amorphous InGaZnO4 of low density (5.24 g/cm³), Zn atom (neighbours O at 1.85, 1.92, 2.02 and 2.19 Å; nearest metal Zn at 2.76 Å; 2.3 Å from the defect) at an O vacancy (charge +2; the missing O was bonded to 2 In and 2 Zn; nearest metals In at 2.0 Å, Zn at 2.2 Å, Zn at 2.3 Å, Ga at 3.4 Å and Ga at 3.8 Å) / HSE06 ΔSCF on r²SCAN geometries (remark: not checked against measurements; a learned potential made the glass; includes a lasting rearrangement of the glass; without the cell's charged background, about 0.2 eV higher per unit of positive charge) / Zn 2p XPS binding energy shift vs. the mean over Zn atoms in the defect-free film 0.86 eV